First-principles data

Task: estimate the DFT-r2SCAN result for Ge2 In3 Ir1 Sr3 [P-62m, hexagonal].
Answer: formation energy -0.58 eV/atom

Q: What does DFT-r2SCAN give for Ga1 Zr5 [Cmmm, orthorhombic]?
A: The spectral reflectance R(λ) at 450 nm is 54 %, the spectral reflectance R(λ) at 550 nm is 57 %, the spectral reflectance R(λ) at 633 nm is 61 % and the spectral reflectance R(λ) at 650 nm is 62 %.